First-principles data

We ran DFT-r2SCAN on inverse perovskite barium lithium hydride and found that its zz component of the Li electric-field-gradient tensor in its principal axis system is 0.00 ×10²¹ V/m², its zz component of the Ba electric-field-gradient tensor in its principal axis system is 0.00 ×10²¹ V/m², its zz component of the H electric-field-gradient tensor in its principal axis system is 0.105 ×10²¹ V/m², its asymmetry parameter η of the H EFG tensor is 0.00, its absolute value of the nuclear quadrupole coupling constant of hydrogen is 0.0073 MHz and its highest nuclear quadrupole resonance frequency of hydrogen is 0.0055 MHz. We ran DFT-r2SCAN on NiPt2 (P-3m1, #164) and found that its zz component of the Ni electric-field-gradient tensor in its principal axis system is -1.60 ×10²¹ V/m², its asymmetry parameter η of the Ni EFG tensor is 0.00, its absolute value of the nuclear quadrupole coupling constant of nickel is 6.25 MHz and its highest nuclear quadrupole resonance frequency of nickel is 3.13 MHz.